DFT results

According to DFT-PBEsol, a slab cut parallel to the (010) plane of AgAu5Sc6 (about 7 Å thick ({110} on the underlying cubic axes), with Li for the outermost Au) has a mean nearest-neighbour (NN) spacing of 2.867 angstrom, a vertical distance between the top and bottom atoms of 6.768 angstrom and a separation between a replacement atom and the closest atom in the rest of the thin film of 3.049 angstrom. At the PET-OMat-S+D3(BJ) (machine-learned potential) level, In2Zn3Se6 (R3) shows a mean atomic volume of 25 Å³/atom. At the hybrid DFT (HSE06) level, P on the S site (site 2 of 3) in K3HWOS4 (Pmn21) (1 in 16) shows a computed largest gap near EF of 1.557 eV, a computed occupied-unoccupied gap of 1.557 eV and a net μ_spin per cell of 1 μB. According to PET-OMat-S (machine-learned potential), W on the Ti site in Nb5Ta2TiC4 (P3m1) (1 in 4) has a ΔE_sub of 0.4 eV. According to HSE12, a (100)-oriented surface of Al5Ag4 (P-1) (16.1 Å film) has a computed band gap of 0.0 eV. According to DFT (r2SCAN), a (11-20)-oriented surface of HgSbAs (P3m1) (4.0 Å film) has a mean nearest-neighbour (NN) spacing of 2.664 angstrom, a film thickness (nucleus to nucleus) of 2.194 angstrom and a smallest interatomic separation of 2.659 angstrom. At the hybrid DFT (HSE06) level, a (10-11)-oriented surface of Pt3Ru2 (R-3m) (9.4 Å film) shows a work function Φ of 5.1 eV. According to r2SCAN+D3(BJ)-ATM+SOC, a 2D sheet of SnPd5Te2 (I4/mmm) (2 layers) has a computed band gap of 0.0 eV. At the SOGGA11 level, a neutral vacant Zn site (site 1 of 8) in Zn8SSe7 (P3m1) (48-atom cell, from the pure elements) (remark: doubtful: it includes the strain energy of another functional's geometry) shows an energy of formation of 3.5 eV. At the PBEsol+DMFT level, Al5RhY (P4/mmm) shows a maximum PM-phase persistent d-shell moment of 0.000 μB and a maximum short-time (τ = 0) d-shell moment of 1.095 μB. At the DFT (r2SCAN) level, Li on the Ru site in RuLaBa2O6 (R-3) (1 in 4) (remark: not the ground state) shows a unit cell dimension a of 6.095 angstrom, a c-axis length of 14.65 angstrom, a ⟨dNN⟩ (dopant site, 6-fold coordination) of 2.119 angstrom and a volumetric strain based on volume per atom of 0.153 %. At the DFT (LDA) level, the (010) surface of Sc4N2Se3 (C2/m) (3.7 Å film) shows an electron affinity (EA) of 3.8 eV.